Calculated properties

1. Co9FeMnPt [P3m1], -2% isotropic strain within the (0001) plane: SevenNet-0 (machine-learned potential) strain energy E_s 8.688 meV per atom, avg. in-plane stress (+ = tension) -6.083 GPa
2. hexagonal close-packed Mg, (11-20)-plane biaxial strain: -2.4%, cell clamped out of plane: EAM (force field) strain energy E_s 7.260 meV per atom, avg. in-plane stress (+ = tension) -2.322 GPa